First-principles data

r2SCAN+rVV10 predicts that an isolated slab with 6 metal-atom layers built from bulk ferroelectric Pca21 ZrO2 in the (010) orientation (polar axis c, 2×1 cell, bare) (remark: not checked against measurements) has a polar displacement in the film's middle as a share of the bulk's (along the bulk's direction) of 82 %, a polar displacement of the cations relative to the anions in the film's middle (in-plane magnitude) of 0.243 Å and a polar displacement of the cations relative to the anions in the film's middle (out-of-plane magnitude) of 0.000 Å.
r2SCAN+rVV10 gives an isolated slab with 3 metal-atom layers built from bulk ferroelectric Pca21 HfO2 in the (010) orientation (polar axis c, bare) (remark: not checked against measurements; it may have no barrier to the lower form; only metastable) a polar displacement in the film's middle as a share of the bulk's (along the bulk's direction) of 81 %, a polar displacement of the cations relative to the anions in the film's middle (in-plane magnitude) of 0.236 Å and a polar displacement of the cations relative to the anions in the film's middle (out-of-plane magnitude) of 0.002 Å.
r2SCAN+rVV10 predicts that a free-standing (001) film of 6 cation layers cut from polar orthorhombic (Pca21) Hf0.5Zr0.5O2 (polar axis c, Hf and Zr in alternate planes, with 1 × (Cl⁻ added on the positive face and H⁺ added on the negative face) per 26 Å² cell) (remark: not checked against measurements) has a polar displacement in the film's middle as a share of the bulk's (along the bulk's direction) of 110 %, a polar displacement of the cations relative to the anions in the film's middle (in-plane magnitude) of 0.016 Å and a polar displacement of the cations relative to the anions in the film's middle (toward the positive face) of 0.320 Å.